DFT results

The step along [1-10] on the (110) surface of Cu in Fm-3m (unreconstructed, one layer high) was studied in r2SCAN+rVV10 on rescaled PBEsol geometries (remark: not checked against measurements; not converged with the slab's thickness or the k-mesh; not resolved from the numerical error), where its step-step repulsion strength A (energy per length A/w² at step spacing w) equals 60 meV Å. Within PBEsol, the open step edge parallel to [1-100] between (0001) terraces of titanium (Ti) in P63/mmc, #194 (not reconstructed, height of one monolayer) (remark: not checked against measurements; fitted to a few narrow terraces) is found to have a step-step repulsion strength A (energy per length A/w² at step spacing w) of 333 meV Å.